{"formula": "LaAgBi2", "sg": "P4/nmm", "xc": "isotropic Eliashberg theory in r²SCAN", "r2SCAN superconducting transition temperature from isotropic Eliashberg theory [K]": 0.2}
{"formula": "YZrN2", "sg": "I41/amd", "xc": "isotropic Eliashberg theory in r²SCAN", "r2SCAN superconducting transition temperature from isotropic Eliashberg theory [K]": 6.4}